compound; space group; system; functional; remark; result
stannite-type Ag2ZnSnS4; -; (Ag_Zn + Zn_Ag) defect complex, charge: 0; DFT (r2SCAN); -; formation energy of a close antisite pair 0.38 eV
Rb4ThMo4O16; C2/c, #15; molybdenum-on-thorium antisite defect; r2SCAN with HSE06 band edges; -; "transition level ε(+2/+1) measured from the VBM 2.07 eV; transition level ε(+2/+1) measured down from the CBM 3.08 eV; transition level ε(+1/0) measured from the VBM 2.94 eV; transition level ε(+1/0) measured down from the CBM 2.21 eV; transition level ε(0/-1) measured from the VBM 3.86 eV; transition level ε(0/-1) measured down from the CBM 1.28 eV"
(001)-oriented CrRu6Al5 surface; Cmmm, #65; terminated by 3 Ru over CrAl2 and, on the other side, terminated by 3 Al over 3 Ru; DFT (r2SCAN); -; "surface energy γ̄ (mean of top and bottom surfaces) 2.83 J/m^2; mean surface stress (f_xx + f_yy)/2 (tension positive) 0.7 N/m"
Zn2Sn2AsP3; C2, #5; oxygen substitutional on phosphorus, 2b (0, 0.78, 0.5); r2SCAN with HSE06 band edges; further charges may be stable; "ZPL position for electron capture by a center of charge 0 0.70 eV; relaxation energy for electron capture in charge state 0 0.46 eV; avg. phonon energy (e⁻ capture at q = 0) 18 meV; lower bound to the Huang-Rhys S factor for electron capture at a centre in charge state 0 24.8; configuration-coordinate crossing-point barrier for electron capture by the 0 charge state 0.03 eV"
Ru2B3; P63/mmc, #194; dilute solid solution of aluminum; DFT (r2SCAN); it replaces B; "enthalpy of solution at saturation 2.32 eV; change in volume on solute incorporation 9.1 Å³ per solute atom"
(100)-oriented Cs3CdCl5 surface; I4/mcm, #140; terminated by CsCl2 over CsCdCl, from the bulk band edges; r2SCAN+rVV10; -; E_vac − E_CBM 1.9 eV
(20-1)-oriented Ba2RuF8 surface; C2/m, #12; terminated by F over F and Ba, from the bulk band edges; DFT (r2SCAN); -; E_vac − E_CBM 5.8 eV
Nb4O5; P42/nmc; (201) surface, ending in 2 O over O, 2 O and Nb; DFT (r2SCAN); -; mean tensile surface stress (τ_11 + τ_22)/2 2.4 N/m